Calculated properties

HSE06 predicts that substitutional Cr on the Ga site in GaInO4Zn (space group P2/m, monoclinic) (Ga and Zn ordered in rows, charge +1, spin 1, about Cs symmetry, nucleus: Ga with 4 O at 1.87 to 1.88 Å, 3.18 Å from the atom with the most spin) (remark: the isotropic part lacks core polarization) has a principal ⁶⁹Ga hyperfine value (smallest in size) of 17.1 MHz, a principal ⁶⁹Ga hyperfine value (middle in size) of 17.4 MHz and a principal ⁶⁹Ga hyperfine value (largest in size) of 21.0 MHz.
HSE06 predicts that P on N's site next to interstitial F in wurtzite GaN (space group P63mc) (charge 0, spin 1/2, about Cs symmetry, nucleus: Ga with 3 N at 1.91 to 1.93 Å and 1 P at 2.27 Å, 2.27 Å from the atom with the most spin) (remark: this charge is never the stable one; the isotropic part lacks core polarization) has a principal ⁶⁹Ga hyperfine value (smallest in size) of 53.8 MHz, a principal ⁶⁹Ga hyperfine value (middle in size) of 54.0 MHz and a principal ⁶⁹Ga hyperfine value (largest in size) of 222 MHz.
HSE06 predicts that a Ga vacancy in monoclinic Ga2O3 (charge +1, spin 1, on the Ga site with 4 O at a mean 1.84 Å, about C1 symmetry, nucleus: Ga with 6 O at 1.91 to 2.08 Å, 1.99 Å from the atom with the most spin) (remark: a lower, rearranged state exists; the state is in doubt; the isotropic part lacks core polarization) has a principal ⁶⁹Ga hyperfine value (smallest in size) of -38.8 MHz, a principal ⁶⁹Ga hyperfine value (middle in size) of -39.0 MHz and a principal ⁶⁹Ga hyperfine value (largest in size) of -40.1 MHz.